Computed values

Q: What does PBE give for a sheet of Bi3Sb3Se2STe6 (remark: doubtful)?
A: The ionization energy is 4.9 eV.

In experiments on ZnS (phase not stated), the ionisation energy is 7.5 eV (photothreshold).
Q: What does PBE+D3(BJ) give for the (10-10) face of wurtzite ZnS (thickness t = 6.6 Å)?
A: The ionization energy is 5.9 eV.

Q: What does PBE give for a sheet of Ga2Al4Se3S3 (remark: doubtful)?
A: The ionization energy is 6.1 eV.

Q: What does LAK give for the (10-10) face of MgTe (P63mc, #186) (thickness t = 7.9 Å)?
A: The ionization energy is 5.9 eV.